BaIrGe in P213; r2SCAN+D3(BJ)-ATM; formation energy per atom -0.7 eV/atom
TiPtCoCu in P21/m; DFT-PBEsol; formation energy per atom -0.4 eV/atom
CaAuInGa in C2/m; DFT-HSE06 (remark: doubtful: it includes the strain energy of another functional's geometry); formation energy per atom -0.6 eV/atom
NbMoSi in Pnma; SCAN+rVV10 (remark: doubtful: it includes the strain energy of another functional's geometry); formation energy per atom -0.5 eV/atom
RuCo5Ni4 in Pm; DFT-r2SCAN; formation energy per atom 0.0 eV/atom
YIn2GaAl3N7 in Cm; vdW-DF (remark: doubtful: it includes the strain energy of another functional's geometry); formation energy per atom -0.9 eV/atom
CsAg2Br3 in Cmcm; DFT-r2SCAN; formation energy per atom -1.1 eV/atom
KScSe2 in R-3m; r2SCAN+rVV10; formation energy per atom -1.9 eV/atom
ZrScTi2Ni8Al4 in I4/mmm; DFT-PBEsol; formation energy per atom -0.6 eV/atom
Ti4SiC2 in Cmcm; DFT (LDA); formation energy per atom -0.9 eV/atom
GaAl2N2P in P3m1; WC (remark: doubtful: it includes the strain energy of another functional's geometry); formation energy per atom -0.7 eV/atom
In4GaAs2Sb3 in I-4m2; r2SCAN+D3(BJ) (remark: doubtful: it includes the strain energy of another functional's geometry); formation energy per atom -0.2 eV/atom
Ca3Pd2As4 in C2/m; MACE-MPA-0 (machine-learned potential); formation energy per atom -0.9 eV/atom
In3Ga5Al2P6As4 in C2; PET-OMAD-S (machine-learned potential); formation energy per atom -0.3 eV/atom
La2NiS in Cmcm; DFT-HSE06 (remark: doubtful: it includes the strain energy of another functional's geometry); formation energy per atom -1.3 eV/atom
TaTiWMo5 in P42/mmc; LAK (remark: doubtful: it includes the strain energy of another functional's geometry); formation energy per atom -0.1 eV/atom
Sc3AsS in P21/m; DFT-PBEsol; formation energy per atom -1.4 eV/atom
TaTi3Mo5 in Cm; SCAN+rVV10 (remark: doubtful: it includes the strain energy of another functional's geometry); formation energy per atom -0.1 eV/atom
MgScAu2 in Fm-3m; r2SCAN+SOC (remark: doubtful: it includes the strain energy of another functional's geometry); formation energy per atom -0.8 eV/atom
Ag4Hg2SiGeSe4Te4 in C2; DFT-PBEsol; formation energy per atom -0.1 eV/atom
CaRu2S5O in Cm; DFT-PBEsol; formation energy per atom -0.8 eV/atom
Y6S3Te2Se4 in P1; r2SCAN+rVV10 (remark: doubtful: it includes the strain energy of another functional's geometry); formation energy per atom -2.1 eV/atom
Ba4SSe3 in R-3m; SOGGA (remark: doubtful: it includes the strain energy of another functional's geometry); formation energy per atom -2.0 eV/atom
Ag4Sc4CdIn3Al4 in Immm; DFT-r2SCAN; formation energy per atom -0.3 eV/atom